First-principles data

transition-state theory on optB88-vdW//r2SCAN+rVV10 gives tricarbonyl(trimethylenemethane)ruthenium adsorbed on W(110), with half a layer of O in threefold hollows (2×1) (1.13 nm² cell) (remark: not checked against measurements; a bond of the adsorbed molecule is much longer than in the gas; a lower, reacted state exists) an Arrhenius activation energy of molecular desorption at 250 °C of 0.71 eV, a log10 of the rate coefficient for molecular desorption in s⁻¹ at 150 °C of 11.0 and a log10 of the rate coefficient for molecular desorption in s⁻¹ at 250 °C of 12.6.

transition-state theory on r2SCAN+rVV10 gives the reaction Si-H* + Ru(tmm)(CO)3 → Si-Ru(CO)3(tmm·H)* (Ru(tmm)(CO)3 = tricarbonyl(trimethylenemethane)ruthenium) on H-terminated Si(100)-(2×1), one H per surface dimer atom (lateral cell area 1.18 nm², under 10 Pa of gas) (remark: this method missed its lab check on sticking probabilities; from a constrained structure, not a true saddle; with estimated vibrations) a log10 of the rate constant of the reverse reaction in s⁻¹ at 250 °C of -10.0 and a log10 of the reactive uptake coefficient at 250 °C of -15.0.

transition-state theory on optB88-vdW//r2SCAN+rVV10 gives the reaction O-H* + Hf(NMe2)4 → O-Hf(NMe2)3* + HNMe2 (Hf(NMe2)4 = tetrakis(dimethylamido)hafnium) at a full inhibitor layer of isopropanol (bound by iPrOH + OH* → C3H7O* + H2O; 5.0 per nm²), less one molecule per cell, on non-crystalline HfO2 with 6.7 surface OH groups per square nanometer (lateral cell area 1.19 nm², under 10 Pa of gas) (remark: not checked against measurements; one patch of a glass that a learned potential made; with estimated vibrations) an Arrhenius activation energy referenced to the adsorbed state at 250 °C of 2.45 eV, a log10 of the rate constant from the adsorbed state in s⁻¹ at 250 °C of -13.7, a log10 of the rate constant of the reverse reaction in s⁻¹ at 250 °C of 9.1 and a log10 of the reactive uptake coefficient at 250 °C of -24.8.

r2SCAN+rVV10 gives tetrakis(ethylmethylamido)hafnium adsorbed on bare TiC(100) slab (in-plane cell area 1.21 nm²) (remark: not checked against measurements; crowded by its periodic images) a molecular adsorption energy (negative if bound) of -2.44 eV.